DFT results

Crystal	Symmetry	System	Functional	Computed band gap [eV]
CdZn2S3	P3m1	-2.4% uniaxial strain parallel to [1-100]	HSE06@PBE	2.4